When a (010)-oriented surface of GaAlN₂ (Pna2₁) (12.6 Å film) is calculated with CHGNet 0.3.0 (machine-learned potential), the surface energy γ is 1.4 J/m^2.
When a (112̄0)-oriented surface of Ti₄SiC₂S (P6̄m2) (7.7 Å film) is calculated with PBEsol, the surface energy γ is 2.5 J/m^2.
When a (100)-oriented surface of MgAg₂Cu (I4/mmm) (10.0 Å film) is calculated with TM (remark: doubtful: it includes the strain energy of another functional's geometry), the surface energy γ is 1.4 J/m^2.
We ran r2SCAN on the (11-20) surface of MgSc2Pd4Sn (R-3m) (11.4 Å film) and found that its surface energy γ is 1.2 J/m^2.